Calculated properties

r²SCAN shifted to the HSE06 gap gives CsLuF₄ (Cmcm, orthorhombic) a zero-frequency electronic refractive index of 1.44, an electronic dielectric constant of 2.07, a RI at 589 nm of 1.45, a double refraction at long wavelengths of 0.014, a birefringence (λ = 589 nm) of 0.015 and an Abbe number of 97.
r²SCAN+U shifted to the HSE06 gap predicts that PuMoF₆ (C2/m, monoclinic) has a zero-frequency electronic refractive index of 1.62, an electronic dielectric constant of 2.63, a RI at 589 nm of 1.64, a double refraction at long wavelengths of 0.050, a birefringence (λ = 589 nm) of 0.052 and an Abbe number of 59.